Relaxed structures from a DFT study of a free-standing (-111) film of 6 cation layers cut from monoclinic (P21/c) HfO2; 2×1 cell, bare, doped with 2 La for Hf and 1 O vacancy per 87 Å² cell

They can include metastable forms, forms that only their symmetry keeps from distorting, and reference structures, such as a clean host or a free molecule. Many lattices were held, and may come from another functional. Learned potentials proposed many of the starting structures, and made any amorphous part.

A film (46 Hf, 2 La and 95 O atoms), relaxed in r2SCAN+rVV10:
143
Lattice="13.3856 0 0 3.2212 6.5086 0 0 0 32.2" pbc="T T F"
O 8.486 4.287 6.991
O 15.178 4.286 6.99
O 5.53 3.436 7.427
O 12.222 3.437 7.428
O 0.304 0.092 7.543
O 6.997 0.092 7.543
O 3.387 2.265 7.891
O 10.079 2.265 7.89
Hf 3.548 4.377 7.878
Hf 10.241 4.377 7.88
Hf 5.374 1.492 8.148
Hf 12.066 1.493 8.147
O 7.232 6.414 8.174
O 13.924 6.414 8.173
Hf 2.083 0.783 8.437
Hf 8.776 0.784 8.437
Hf 7.134 4.359 8.421
Hf 13.827 4.36 8.421
O 7.322 2.224 8.928
O 14.014 2.224 8.928
O 5.14 5.31 9.139
O 11.832 5.311 9.14
O 2.367 4.457 9.483
O 9.06 4.456 9.486
O 5.126 1.799 10.106
O 11.816 1.799 10.106
O 2.365 1.066 10.486
O 9.057 1.068 10.486
O 6.874 4.149 10.717
O 13.566 4.151 10.716
Hf 7.081 1.987 11.03
Hf 13.77 1.986 11.028
O 3.419 6.452 11.148
O 10.112 6.451 11.149
Hf 5.364 5.524 11.259
Hf 12.055 5.526 11.262
Hf 8.817 4.893 11.463
Hf 15.508 4.895 11.459
O 4.068 3.991 11.612
O 10.761 3.991 11.613
Hf 3.857 1.971 11.731
Hf 10.546 1.973 11.734
O 7.32 6.307 12.02
O 14.008 6.309 12.021
O 1.896 2.868 12.234
O 8.589 2.868 12.244
O 5.785 2.081 12.602
O 12.474 2.082 12.601
O 5.153 5.99 13.267
O 11.839 5.99 13.272
O 9.053 5.169 13.644
O 15.743 5.171 13.639
O 3.624 1.749 13.86
O 10.315 1.756 13.864
Hf 7.082 6.076 14.163
Hf 13.765 6.075 14.161
O 6.884 4.046 14.274
O 13.568 4.047 14.26
Hf 2.125 3.166 14.412
Hf 8.819 3.17 14.436
Hf 5.597 2.488 14.6
Hf 12.276 2.5 14.598
O 0.832 1.613 14.738
O 7.534 1.611 14.747
Hf 3.864 6.093 14.84
Hf 10.552 6.089 14.855
O 4.104 3.906 15.142
O 10.782 3.909 15.171
O 5.361 0.488 15.378
O 12.049 0.491 15.369
O 5.798 6.177 15.751
O 12.489 6.177 15.757
O 1.922 3.616 16.381
O 8.608 3.605 16.423
O 5.84 2.787 16.782
O 12.518 2.784 16.776
O 3.627 5.87 16.987
O 10.31 5.883 17.003
Hf 3.885 3.694 17.268
Hf 10.535 3.697 17.324
O 3.668 1.662 17.4
O 10.348 1.664 17.416
Hf 12.295 0.771 17.533
Hf 5.599 0.784 17.58
Hf 2.384 0.104 17.737
Hf 9.045 0.12 17.743
O 7.534 5.734 17.897
O 14.221 5.739 17.892
Hf 7.335 3.702 18.024
Hf 14.011 3.71 17.96
O 0.888 1.52 18.277
O 7.544 1.526 18.325
O 5.361 4.609 18.522
O 12.045 4.622 18.508
O 2.573 3.769 18.816
O 9.261 3.797 18.916
O 12.116 1.226 19.522
O 5.378 1.17 19.588
O 2.62 0.408 19.946
O 9.279 0.408 19.921
O 13.787 3.483 20.102
O 7.088 3.502 20.172
Hf 0.66 1.312 20.403
Hf 7.27 1.307 20.504
O 3.657 5.799 20.508
O 10.35 5.784 20.593
Hf 5.596 4.911 20.723
Hf 12.274 4.903 20.693
Hf 2.403 4.214 20.76
Hf 10.795 1.338 21.044
O 4.299 3.33 20.972
O 10.993 3.344 20.995
Hf 9.031 4.261 20.954
Hf 4.145 1.297 21.23
O 14.313 5.657 21.293
O 7.504 5.635 21.55
O 2.102 2.236 21.663
O 8.818 2.197 21.682
O 12.776 1.501 22.046
O 6.041 1.434 22.112
O 5.266 5.257 22.72
O 12.224 5.272 22.711
O 2.554 4.484 22.891
O 9.347 4.442 23.013
O 10.589 0.995 23.123
O 3.705 1.103 23.338
Hf 14.179 5.418 23.35
Hf 9.129 2.413 23.755
Hf 2.26 2.517 23.754
Hf 7.233 5.44 23.791
Hf 12.453 1.773 24.005
O 7.354 3.436 24.019
O 13.763 3.525 24.123
Hf 4.066 5.409 24.313
O 1 1.046 24.388
La 5.686 2.003 24.51
La 10.775 5.329 24.569
O 8.102 1.048 24.749
O 15.456 6.313 24.702
O 10.878 2.894 24.788
O 3.657 3.406 24.909
O 8.682 6.232 24.954
O 5.801 5.347 25.21

A film (46 Hf, 2 La and 95 O atoms), relaxed in r2SCAN+rVV10:
143
Lattice="13.3856 0 0 3.2212 6.5086 0 0 0 32.2" pbc="T T F"
O 8.469 4.302 7.01
O 15.163 4.303 7.011
O 5.513 3.454 7.448
O 12.207 3.453 7.448
O 0.288 0.109 7.564
O 6.981 0.11 7.563
O 3.37 2.283 7.915
O 10.063 2.284 7.916
Hf 3.533 4.395 7.901
Hf 10.225 4.395 7.899
Hf 5.357 1.51 8.168
Hf 12.05 1.509 8.168
O 7.214 6.432 8.188
O 13.907 6.432 8.189
Hf 7.118 4.377 8.441
Hf 13.811 4.377 8.441
Hf 2.067 0.8 8.457
Hf 8.76 0.801 8.457
O 7.305 2.241 8.949
O 13.999 2.241 8.949
O 5.124 5.328 9.162
O 11.817 5.327 9.159
O 2.35 4.478 9.506
O 9.042 4.48 9.503
O 5.108 1.813 10.127
O 11.804 1.811 10.128
O 2.349 1.083 10.507
O 9.042 1.081 10.506
O 6.858 4.167 10.737
O 13.551 4.165 10.738
Hf 7.061 2.002 11.05
Hf 13.758 2.002 11.05
O 3.404 6.468 11.176
O 10.095 6.467 11.172
Hf 5.347 5.541 11.283
Hf 12.04 5.539 11.279
Hf 8.799 4.91 11.48
Hf 15.495 4.908 11.484
O 4.053 4.006 11.631
O 10.743 4.005 11.626
Hf 3.838 1.987 11.755
Hf 10.532 1.986 11.752
O 7.3 6.324 12.043
O 13.997 6.322 12.042
O 1.881 2.882 12.264
O 8.573 2.882 12.257
O 5.764 2.099 12.622
O 12.461 2.102 12.621
O 5.135 6 13.296
O 11.828 5.996 13.288
O 9.034 5.183 13.662
O 15.732 5.179 13.665
O 3.606 1.768 13.886
O 10.301 1.763 13.881
Hf 7.061 6.087 14.187
Hf 13.756 6.087 14.181
O 6.861 4.059 14.285
O 13.562 4.059 14.304
Hf 8.8 3.179 14.439
Hf 2.113 3.181 14.456
Hf 5.568 2.51 14.621
Hf 12.274 2.501 14.618
O 0.826 1.621 14.764
O 7.507 1.625 14.754
Hf 3.851 6.097 14.875
Hf 10.537 6.107 14.863
O 4.078 3.92 15.192
O 10.779 3.917 15.168
O 5.338 0.505 15.397
O 12.041 0.497 15.392
O 5.786 6.184 15.786
O 12.469 6.201 15.765
O 1.912 3.606 16.443
O 8.593 3.618 16.411
O 5.806 2.799 16.799
O 12.52 2.789 16.803
O 3.612 5.885 17.024
O 10.297 5.882 17.006
Hf 3.843 3.704 17.347
Hf 10.55 3.703 17.291
O 10.347 1.672 17.422
O 3.638 1.672 17.453
Hf 5.581 0.787 17.579
Hf 12.282 0.783 17.572
Hf 9.039 0.129 17.749
Hf 2.361 0.105 17.779
O 7.522 5.737 17.926
O 14.202 5.747 17.893
Hf 7.296 3.706 18.004
Hf 14.013 3.72 18.026
O 0.873 1.527 18.334
O 7.533 1.531 18.308
O 12.042 4.626 18.515
O 5.335 4.618 18.57
O 9.247 3.755 18.849
O 2.56 3.853 18.933
O 12.107 1.144 19.581
O 5.362 1.25 19.564
O 9.278 0.438 19.93
O 2.583 0.386 19.984
O 7.077 3.495 20.148
O 13.761 3.485 20.158
Hf 7.274 1.315 20.477
Hf 14.017 1.307 20.467
O 10.333 5.792 20.453
Hf 12.276 4.919 20.688
Hf 9.073 4.237 20.795
Hf 5.595 4.885 20.816
O 3.689 5.798 20.768
Hf 2.327 4.261 20.945
O 10.996 3.335 20.972
Hf 10.784 1.3 21.125
O 4.273 3.352 21.074
Hf 4.105 1.335 21.172
O 7.594 5.657 21.39
O 14.209 5.656 21.434
O 2.103 2.23 21.682
O 8.78 2.262 21.69
O 6.015 1.411 22.066
O 12.746 1.452 22.098
O 12 5.428 22.647
O 9.358 4.53 22.895
O 5.622 4.954 22.914
O 2.468 4.479 23.077
O 10.524 1.11 23.197
O 3.694 0.972 23.292
Hf 7.608 5.444 23.488
Hf 13.907 5.469 23.697
Hf 2.245 2.472 23.798
Hf 9.116 2.55 23.754
O 13.727 3.416 23.814
Hf 12.394 1.869 24.041
O 7.927 1.047 24.327
Hf 10.876 5.479 24.299
La 5.754 1.998 24.354
O 7.479 3.67 24.468
O 10.858 3.231 24.639
La 3.967 5.389 24.579
O 0.99 1.188 24.66
O 8.921 6.196 24.847
O 15.326 6.479 24.811
O 3.668 3.094 25.063
O 12.606 5.453 25.19

A film (46 Hf, 2 La and 95 O atoms), relaxed in r2SCAN+rVV10:
143
Lattice="13.3856 0 0 3.2212 6.5086 0 0 0 32.4" pbc="T T F"
O 8.464 4.35 6.993
O 15.157 4.349 6.992
O 5.505 3.505 7.433
O 12.198 3.506 7.433
O 0.279 0.166 7.551
O 6.973 0.166 7.55
O 3.362 2.345 7.927
O 10.056 2.345 7.925
Hf 3.524 4.451 7.886
Hf 10.217 4.452 7.886
O 7.2 6.486 8.146
O 13.893 6.487 8.147
Hf 5.348 1.563 8.154
Hf 12.041 1.564 8.154
Hf 2.058 0.853 8.445
Hf 8.752 0.853 8.445
Hf 7.11 4.433 8.422
Hf 13.803 4.433 8.423
O 7.299 2.297 8.938
O 13.991 2.297 8.939
O 5.119 5.381 9.145
O 11.81 5.382 9.146
O 2.334 4.558 9.485
O 9.028 4.557 9.485
O 5.107 1.842 10.116
O 11.797 1.845 10.116
O 2.343 1.126 10.496
O 9.036 1.128 10.496
O 6.852 4.215 10.725
O 13.543 4.219 10.723
Hf 7.057 2.052 11.037
Hf 13.747 2.052 11.039
O 0.179 0.012 11.182
O 6.872 0.012 11.186
Hf 5.34 5.587 11.272
Hf 12.034 5.589 11.273
Hf 8.796 4.957 11.469
Hf 15.486 4.959 11.468
O 4.037 4.05 11.59
O 10.733 4.051 11.592
Hf 3.833 2.034 11.74
Hf 10.53 2.034 11.744
O 7.298 6.368 12.037
O 13.991 6.371 12.041
O 1.873 2.933 12.241
O 8.569 2.929 12.251
O 5.757 2.18 12.607
O 12.45 2.173 12.611
O 5.132 6.002 13.288
O 11.83 6.006 13.289
O 9.033 5.214 13.657
O 15.721 5.22 13.657
O 3.602 1.798 13.863
O 10.302 1.805 13.874
Hf 7.055 6.126 14.174
Hf 13.752 6.125 14.183
O 6.877 4.102 14.343
O 13.553 4.104 14.334
Hf 2.106 3.212 14.428
Hf 8.808 3.214 14.432
Hf 5.576 2.54 14.609
Hf 12.266 2.536 14.626
O 14.192 1.648 14.705
O 7.503 1.658 14.705
Hf 3.836 6.134 14.871
Hf 10.535 6.142 14.863
O 4.088 3.946 15.161
O 10.775 3.955 15.189
O 5.341 0.542 15.387
O 12.029 0.536 15.418
O 5.765 6.26 15.76
O 12.457 6.314 15.76
O 8.633 3.53 16.443
O 1.919 3.573 16.4
O 5.828 2.82 16.826
O 12.483 2.802 16.815
O 3.605 5.87 17.014
O 10.291 5.906 16.997
Hf 3.839 3.709 17.302
Hf 10.559 3.726 17.343
O 3.673 1.672 17.454
Hf 5.587 0.793 17.586
Hf 12.271 0.778 17.631
O 10.381 1.698 17.644
Hf 2.355 0.15 17.746
Hf 9.054 0.114 17.762
O 7.507 5.726 17.825
O 14.184 5.719 17.761
Hf 7.368 3.712 17.998
Hf 14.006 3.722 18.004
O 0.822 1.533 18.247
O 7.558 1.527 18.343
O 12.005 4.671 18.543
O 5.32 4.665 18.612
O 2.554 3.769 18.827
O 9.263 3.907 18.917
O 5.426 1.09 19.616
O 12.064 0.661 19.744
O 2.734 0.34 19.932
O 9.245 0.388 19.994
O 13.718 3.666 20.122
O 7.195 3.45 20.159
Hf 7.332 1.274 20.474
La 0.713 1.416 20.668
Hf 5.795 4.862 20.666
O 10.316 5.782 20.717
Hf 12.24 4.916 20.835
La 2.469 4.637 20.929
O 4.554 3.326 20.956
O 10.974 3.276 20.965
Hf 9.09 4.196 20.966
Hf 4.17 1.36 21.224
Hf 10.732 1.246 21.293
O 7.483 5.548 21.652
O 8.801 2.188 21.781
O 13.995 5.714 21.763
O 2.398 2.371 21.873
O 6.081 1.434 22.142
O 4.556 5.739 22.107
O 12.537 1.538 22.321
O 11.945 5.183 22.885
O 9.298 4.461 23.121
O 3.896 1.015 23.339
O 2.403 4.543 23.337
O 10.425 1.075 23.449
Hf 7.447 5.473 23.806
Hf 9.04 2.496 23.87
Hf 2.407 2.552 23.872
O 7.118 3.407 23.94
Hf 13.883 5.449 23.961
Hf 5.798 1.823 24.098
Hf 4.031 5.59 24.126
O 1.055 1.077 24.317
Hf 12.392 1.875 24.255
O 13.812 3.395 24.27
O 7.737 1.054 24.467
Hf 10.82 5.391 24.49
O 4.232 3.198 24.615
O 10.76 3.215 24.874
O 5.831 5.497 24.88
O 8.876 6.332 24.923
O 15.524 6.452 24.919
O 12.538 5.539 25.408

A film (46 Hf, 2 La and 95 O atoms), relaxed in r2SCAN+rVV10:
143
Lattice="13.3856 0 0 3.2212 6.5086 0 0 0 32.4" pbc="T T F"
O 8.487 4.319 6.999
O 15.177 4.318 6.996
O 5.53 3.469 7.434
O 12.219 3.472 7.438
O 0.302 0.128 7.552
O 6.996 0.129 7.556
O 3.386 2.304 7.912
O 10.078 2.304 7.914
Hf 3.546 4.413 7.885
Hf 10.241 4.414 7.892
Hf 5.374 1.527 8.157
Hf 12.063 1.528 8.156
O 7.228 6.45 8.166
O 13.918 6.45 8.164
Hf 2.082 0.818 8.445
Hf 8.774 0.819 8.45
Hf 7.134 4.395 8.428
Hf 13.825 4.397 8.428
O 7.322 2.261 8.94
O 14.013 2.26 8.937
O 5.141 5.344 9.144
O 11.832 5.348 9.154
O 2.362 4.506 9.488
O 9.056 4.504 9.495
O 5.129 1.825 10.117
O 11.815 1.823 10.116
O 2.366 1.096 10.494
O 9.056 1.102 10.5
O 6.875 4.183 10.727
O 13.565 4.186 10.726
Hf 7.081 2.022 11.043
Hf 13.768 2.02 11.036
O 3.419 6.486 11.165
O 10.113 6.487 11.17
Hf 5.365 5.556 11.266
Hf 12.053 5.56 11.279
Hf 8.819 4.927 11.475
Hf 15.506 4.931 11.466
O 4.064 4.023 11.608
O 10.759 4.023 11.617
Hf 3.859 2.003 11.737
Hf 10.547 2.005 11.747
O 7.327 6.341 12.029
O 14.001 6.34 12.037
O 1.898 2.901 12.24
O 8.589 2.903 12.26
O 5.783 2.126 12.614
O 12.472 2.121 12.606
O 5.164 6.006 13.272
O 11.831 6.007 13.296
O 15.739 5.198 13.644
O 9.056 5.201 13.665
O 3.627 1.777 13.866
O 10.313 1.785 13.875
Hf 7.092 6.106 14.17
Hf 13.753 6.102 14.18
O 6.886 4.077 14.298
O 13.573 4.076 14.292
Hf 2.132 3.191 14.408
Hf 8.817 3.198 14.449
Hf 5.595 2.52 14.616
Hf 12.279 2.524 14.611
O 0.836 1.636 14.718
O 7.53 1.641 14.759
Hf 3.862 6.119 14.835
Hf 10.55 6.119 14.895
O 4.107 3.94 15.148
O 10.779 3.928 15.194
O 5.357 0.526 15.408
O 12.045 0.513 15.382
O 5.801 6.221 15.75
O 12.479 6.213 15.779
O 1.946 3.6 16.391
O 8.601 3.635 16.442
O 5.822 2.833 16.813
O 12.544 2.765 16.761
O 3.625 5.913 16.963
O 10.294 5.88 17.044
Hf 3.88 3.743 17.301
Hf 10.526 3.692 17.333
O 10.349 1.669 17.437
Hf 12.287 0.802 17.537
O 3.651 1.708 17.455
Hf 5.595 0.819 17.62
Hf 2.379 0.131 17.721
Hf 9.047 0.103 17.788
Hf 14.06 3.745 17.943
O 7.525 5.753 17.897
O 14.241 5.761 17.865
Hf 7.325 3.725 18.022
O 0.847 1.498 18.323
O 7.551 1.552 18.26
O 12.087 4.562 18.423
O 5.329 4.683 18.543
O 2.622 3.978 18.863
O 9.269 3.759 18.995
O 5.272 1.144 19.62
O 12.064 1.334 19.622
O 9.422 0.271 19.934
O 2.534 0.449 19.972
O 14.008 3.413 20.029
O 7.016 3.677 20.171
Hf 14.04 1.364 20.433
O 10.244 5.618 20.626
La 7.41 1.324 20.665
Hf 5.516 4.986 20.767
O 3.568 5.906 20.797
O 4.241 3.397 20.935
Hf 2.377 4.237 20.908
La 12.154 4.391 20.861
Hf 8.796 4.431 20.963
Hf 10.837 0.929 21.189
Hf 4.057 1.369 21.213
O 9.467 2.532 21.633
O 7.411 5.764 21.599
O 14.279 5.516 21.659
O 2.109 2.245 21.759
O 12.585 1.958 22.025
O 5.812 1.791 22.246
O 5.372 5.087 22.817
O 12.079 5.218 22.944
O 9.18 4.568 23.102
O 2.552 4.414 23.152
O 10.568 0.974 23.346
O 3.77 1.041 23.406
Hf 9.167 2.568 23.745
Hf 2.366 2.49 23.841
O 7.788 1.01 23.917
Hf 7.219 5.469 23.918
O 0.991 0.929 23.959
Hf 13.912 5.392 24.002
Hf 12.471 1.782 24.067
Hf 5.765 1.874 24.179
O 7.268 3.389 24.318
Hf 4.106 5.373 24.349
O 13.873 3.338 24.39
Hf 10.821 5.506 24.425
O 10.859 3.199 24.682
O 4.144 3.185 24.793
O 8.884 6.445 24.901
O 15.558 6.364 24.881
O 5.827 5.598 25.301
O 12.523 5.639 25.404

A film (46 Hf, 2 La and 95 O atoms), relaxed in r2SCAN+rVV10:
143
Lattice="13.3856 0 0 3.2212 6.5086 0 0 0 32.4" pbc="T T F"
O 8.507 4.311 7.016
O 15.198 4.308 7.01
O 5.551 3.458 7.45
O 12.24 3.462 7.452
O 0.324 0.114 7.567
O 7.017 0.116 7.571
O 3.408 2.288 7.916
O 10.098 2.289 7.916
Hf 3.568 4.4 7.899
Hf 10.262 4.401 7.907
Hf 5.395 1.516 8.173
Hf 12.085 1.516 8.171
O 7.254 6.437 8.198
O 13.943 6.437 8.192
Hf 7.155 4.381 8.446
Hf 13.847 4.382 8.443
Hf 2.104 0.806 8.46
Hf 8.795 0.808 8.463
O 14.034 2.247 8.949
O 7.342 2.248 8.954
O 5.163 5.331 9.159
O 11.854 5.335 9.168
O 2.387 4.481 9.503
O 9.082 4.477 9.514
O 5.15 1.824 10.133
O 11.834 1.824 10.128
O 2.388 1.089 10.508
O 9.076 1.095 10.513
O 6.897 4.171 10.744
O 13.586 4.172 10.739
Hf 13.789 2.008 11.05
Hf 7.103 2.01 11.059
O 3.44 6.472 11.162
O 10.132 6.474 11.173
Hf 5.386 5.546 11.279
Hf 12.075 5.549 11.288
Hf 8.84 4.915 11.491
Hf 15.527 4.92 11.479
O 4.089 4.014 11.634
O 10.784 4.014 11.648
Hf 3.879 1.994 11.753
Hf 10.567 1.994 11.762
O 7.346 6.331 12.039
O 14.021 6.33 12.041
O 1.92 2.89 12.255
O 8.609 2.891 12.281
O 5.809 2.104 12.634
O 12.495 2.086 12.62
O 5.179 6.018 13.284
O 11.851 6.027 13.299
O 9.075 5.197 13.678
O 15.762 5.198 13.651
O 3.645 1.772 13.882
O 10.332 1.779 13.892
O 13.588 4.064 14.25
Hf 7.107 6.102 14.179
Hf 13.782 6.095 14.186
O 6.908 4.069 14.295
Hf 2.147 3.192 14.426
Hf 8.835 3.193 14.473
Hf 5.611 2.525 14.627
Hf 12.297 2.523 14.621
O 0.864 1.638 14.766
O 7.557 1.637 14.814
Hf 3.881 6.114 14.851
Hf 10.58 6.106 14.892
O 4.122 3.938 15.151
O 10.784 3.924 15.206
O 5.378 0.522 15.41
O 12.066 0.506 15.388
O 12.517 6.146 15.786
O 5.828 6.183 15.767
O 1.945 3.712 16.392
O 8.614 3.656 16.481
O 12.552 2.785 16.746
O 5.848 2.855 16.816
O 3.647 5.923 16.989
O 10.311 5.901 17.047
Hf 3.883 3.755 17.316
O 3.678 1.704 17.381
O 10.338 1.662 17.405
Hf 10.551 3.678 17.354
Hf 12.327 0.831 17.547
Hf 5.6 0.821 17.58
Hf 2.396 0.153 17.729
Hf 9.035 0.11 17.785
Hf 7.322 3.731 18.047
Hf 14.063 3.761 17.971
O 7.564 5.766 17.987
O 14.26 5.831 18.085
O 0.949 1.562 18.258
O 7.517 1.578 18.326
O 12.099 4.576 18.404
O 5.348 4.694 18.546
O 2.656 3.889 18.886
O 9.342 3.715 19.076
O 12.202 1.65 19.442
O 5.336 1.277 19.589
O 8.98 0.256 19.882
O 2.556 0.487 19.958
O 13.991 3.494 20.037
O 6.962 3.549 20.175
Hf 14.055 1.448 20.417
Hf 7.242 1.269 20.463
Hf 5.485 4.996 20.737
O 10.039 5.807 20.668
O 3.491 5.962 20.652
Hf 2.345 4.273 20.942
La 12.068 4.479 20.874
La 10.743 1.018 21.049
Hf 8.723 4.363 20.997
O 4.265 3.413 21.05
Hf 4.073 1.378 21.193
O 7.362 5.722 21.535
O 2.126 2.265 21.747
O 8.777 2.319 21.693
O 14.166 5.377 21.711
O 6.011 1.554 22.118
O 12.718 2.056 22.071
O 5.269 5.341 22.745
O 11.992 5.51 22.899
O 9.335 4.485 22.976
O 2.603 4.477 23.121
O 3.833 1.117 23.3
O 10.56 1.095 23.435
Hf 9.09 2.533 23.768
Hf 2.389 2.555 23.823
Hf 7.158 5.511 23.856
O 7.156 3.468 23.994
Hf 13.89 5.476 23.964
O 1.036 1.027 24.129
Hf 5.783 1.855 24.082
Hf 12.482 1.881 24.074
O 13.898 3.433 24.317
Hf 4.074 5.453 24.341
O 7.744 1.127 24.425
Hf 10.807 5.485 24.446
O 4.182 3.203 24.738
O 10.843 3.286 24.691
O 8.824 6.381 24.774
O 15.561 6.409 24.829
O 5.838 5.599 25.268
O 12.535 5.578 25.39

A film (46 Hf, 2 La and 95 O atoms), relaxed in r2SCAN+rVV10:
143
Lattice="13.3856 0 0 3.2212 6.5086 0 0 0 32.3" pbc="T T F"
O 8.502 4.305 7.012
O 15.207 4.306 7.011
O 12.247 3.451 7.446
O 5.549 3.456 7.459
O 0.332 0.106 7.57
O 7.014 0.111 7.568
O 3.41 2.28 7.915
O 10.102 2.28 7.901
Hf 3.576 4.396 7.905
Hf 10.26 4.393 7.895
Hf 5.392 1.511 8.186
Hf 12.093 1.508 8.167
O 7.258 6.43 8.216
O 13.949 6.432 8.202
Hf 13.853 4.374 8.437
Hf 2.109 0.801 8.47
Hf 8.795 0.806 8.455
Hf 7.156 4.374 8.45
O 14.043 2.241 8.949
O 7.336 2.24 8.957
O 5.163 5.328 9.174
O 11.857 5.328 9.15
O 2.392 4.47 9.508
O 9.086 4.461 9.503
O 5.137 1.819 10.147
O 11.85 1.82 10.122
O 2.389 1.09 10.522
O 9.074 1.086 10.502
O 6.896 4.167 10.741
O 13.592 4.159 10.733
Hf 7.084 2 11.064
Hf 13.805 2.004 11.054
O 3.443 6.466 11.166
O 10.132 6.465 11.164
Hf 5.382 5.542 11.29
Hf 12.085 5.537 11.257
Hf 8.836 4.911 11.479
Hf 15.535 4.908 11.482
O 10.789 4.006 11.622
Hf 10.571 1.989 11.735
O 4.091 4.009 11.652
Hf 3.874 1.987 11.794
O 14.041 6.329 12.011
O 7.329 6.315 12.058
O 1.917 2.891 12.286
O 8.608 2.879 12.262
O 5.8 2.084 12.649
O 12.503 2.084 12.622
O 5.151 6.038 13.304
O 11.886 6.013 13.263
O 9.09 5.152 13.628
O 15.751 5.218 13.673
O 3.621 1.746 13.922
O 10.338 1.784 13.854
Hf 7.074 6.067 14.195
Hf 13.815 6.114 14.164
O 6.891 4.042 14.275
O 13.578 4.078 14.266
Hf 8.831 3.189 14.416
Hf 2.139 3.204 14.488
Hf 12.307 2.521 14.602
Hf 5.593 2.484 14.672
O 0.853 1.636 14.807
O 7.583 1.632 14.775
Hf 10.605 6.119 14.808
Hf 3.871 6.105 14.871
O 4.094 3.932 15.116
O 10.78 3.899 15.191
O 5.411 0.434 15.298
O 12.038 0.555 15.417
O 5.803 6.104 15.848
O 12.591 6.268 15.764
O 15.178 3.657 16.455
O 8.586 3.802 16.455
O 5.969 2.682 16.796
O 12.475 2.856 16.833
O 10.544 5.845 16.904
O 3.559 6.075 17.033
Hf 10.577 3.786 17.314
O 3.56 1.496 17.379
La 3.957 3.736 17.536
Hf 12.23 0.896 17.622
O 10.278 1.783 17.561
Hf 9.108 0.118 17.762
Hf 2.141 0.29 17.778
La 5.485 0.311 17.752
Hf 7.379 3.42 18.034
O 14.225 5.813 17.983
Hf 13.983 3.78 18.064
O 14.127 1.646 18.417
O 7.654 1.471 18.491
O 6.039 4.982 18.495
O 12.034 4.663 18.612
O 9.147 4.284 18.844
O 2.358 3.721 19.116
O 12.062 1.217 19.673
O 5.402 1.358 19.759
O 2.576 0.566 20.007
O 9.294 0.423 20.069
O 7.127 3.476 20.253
O 13.672 3.521 20.335
Hf 13.993 1.415 20.542
O 3.685 5.836 20.476
Hf 7.318 1.34 20.617
O 10.303 5.853 20.7
Hf 12.256 4.944 20.811
Hf 5.646 5.004 20.768
O 10.91 3.373 21.006
O 4.316 3.456 21.031
Hf 2.332 4.35 21.022
Hf 9.018 4.303 20.99
Hf 10.78 1.32 21.237
Hf 4.09 1.413 21.263
O 7.53 5.726 21.507
O 14.226 5.694 21.592
O 2.13 2.316 21.815
O 8.815 2.256 21.812
O 12.744 1.503 22.178
O 6.039 1.564 22.227
O 5.345 5.412 22.745
O 12.024 5.346 22.795
O 2.585 4.549 23.15
O 9.241 4.537 23.108
O 3.848 1.121 23.368
O 10.546 1.114 23.363
Hf 9.085 2.556 23.847
Hf 7.27 5.494 23.841
Hf 2.399 2.567 23.859
Hf 13.954 5.489 23.864
Hf 12.491 1.842 24.134
O 7.169 3.439 24.13
O 13.859 3.435 24.118
Hf 5.801 1.85 24.172
O 1.094 1.076 24.383
O 7.788 1.07 24.397
Hf 4.161 5.482 24.373
Hf 10.843 5.462 24.398
O 4.185 3.258 24.745
O 10.861 3.256 24.734
O 8.866 6.395 24.856
O 15.563 6.413 24.859
O 5.917 5.565 25.261
O 12.596 5.565 25.289
